We ran r²SCAN+rVV10 on the reaction WF6 → WF5* + F* at a full inhibitor layer of aniline (bound by aniline → C6H6N* + ½ H2; 2.7 per nm²), less one molecule per cell, on clean tungsten (110) surface (supercell area of 1.48 nm²) and found that its reacting W-F distance at the transition state (shorter of two) is 2.47 Å, its reacting W-F distance at the transition state (longer of two) is 4.15 Å and its reacting W-W distance at the transition state is 2.82 Å.